compound	space group	system	method	remark	result
ordered Zr<sub>1.5</sub>Ti<sub>0.5</sub>N	Amm2	(010)-oriented surface, 7.7 Å slab	DFT-r2SCAN	-	density of states within about 0.2 eV of the Fermi energy 0.747 states/eV per atom
ordered PtGe<sub>0.5</sub>Si<sub>0.5</sub>	Pmma	-	DFT-PBEsol	-	density of states within about 0.2 eV of the Fermi energy 0.186 states/eV per atom
cobalt disilicide	-	film, in (111) orientation,, around 9 angstroms thick, outermost silicon swapped out for vanadium	DFT-PBE	-	density of states within about 0.2 eV of the Fermi energy 0.494 states/eV per atom
ordered Hf<sub>0.5</sub>Zr<sub>0.5</sub>C	P4/nmm	(100)-oriented surface, 4.9 Å slab	DFT-PBE	-	density of states within about 0.2 eV of the Fermi energy 0.548 states/eV per atom
TaMoN2	-	(10-10) film, about 8 Å thick, with As for the outermost N	DFT-PBEsol	-	density of states within about 0.2 eV of the Fermi energy 0.565 states/eV per atom
L12 Ni<sub>3</sub>Fe	Pm-3m	(111)-oriented surface, 4.0 Å slab	vdW-DF-C09	-	density of states within about 0.2 eV of the Fermi energy 1.151 states/eV per atom; highest spin moment of any atom 2.788 μ_B
NbNiAl<sub>2</sub>	I-4m2	(100)-oriented surface, 3.8 Å slab	DFT-PBE	doubtful	density of states within about 0.2 eV of the Fermi energy 0.627 states/eV per atom
WCrGe<sub>2</sub>Si<sub>2</sub>	Amm2	(010)-oriented surface, 4.6 Å slab	DFT-r2SCAN	doubtful	density of states within about 0.2 eV of the Fermi energy 0.665 states/eV per atom
MoCoNiSi3	R3m	(11-20) surface, 5.7 Å film	DFT-PBE	-	density of states within about 0.2 eV of the Fermi energy 0.728 states/eV per atom
G-phase MnAl<sub>12</sub>	-	(001)-oriented surface, 11.1 Å slab	WC	-	density of states within about 0.2 eV of the Fermi energy 0.405 states/eV per atom
Li3In	I4/mmm	(100) surface, 8.4 Å film	DFT-r2SCAN	-	density of states within about 0.2 eV of the Fermi energy 0.396 states/eV per atom
Ag	-	(0001) film, about 14 Å thick, with Ti for the outermost Ag	DFT-PBE	-	density of states within about 0.2 eV of the Fermi energy 0.882 states/eV per atom; spin polarisation near the Fermi level 13.02 %; highest spin moment of any atom 0.479 μ_B